Simulation summary

Crystal & Space group & Case & Functional & Remark & Result \\
\hline
Cr–Re pair (neutral atoms, isolated) & - & lowest potential curve found, separated-atom asymptote set to zero & scalar-relativistic Hartree-Fock & not checked against measurements & interaction energy (0.7 Å apart) 681.9 eV; interaction energy (0.8 Å apart) 383.0 eV; interaction energy (0.9 Å apart) 221.7 eV \\
LaRh3Si2 & P6/mmm & r2SCAN structure & HSE06 + Boltzmann transport with a constant mean free path & the same calculation in r2SCAN missed its lab check; so anisotropic that a polycrystal's value can lie far from the mean & apparent carrier density from the size of the mean Hall coefficient at 295 K 1.23 ×10²² cm⁻³; Hall mobility at 295 K per nm of mean free path 2.67 cm²/(V s) \\
formation of the RhH(PF3)⁺/PF3⁻ ion pair in electron collisions with free RhH(PF3)2 molecules & - & - & PBE0-D3(BJ)//ωB97X-D3(BJ) & not checked against measurements & thermochemical threshold energy at 0 K 9.70 eV \\
gas-phase reaction BiH3 + NH3 → BiH2(NH2) + H2 & - & - & ωB97M(2)//PBE0-D3(BJ) & not checked against measurements; the barrier from the reactants' complex may be much higher & activation enthalpy at 298 K (one step, from separated reactants) 179.2 kJ/mol \\